Computed values

With HSEsol, we obtain for Sb substituting for Se in cubic MgIn2Se4 [Fd-3m, no. 227] (dopant: Sb, 3.12%) (remark: doubtful: this method may have relaxed the cell to another structure than the given one) a theoretical width of the largest electronic gap close to EF of 0.562 eV.